{"formula": "NbMoS4", "sg": "R3m", "xc": "rev-vdW-DF2", "volume [Å3/atom]": 18.3}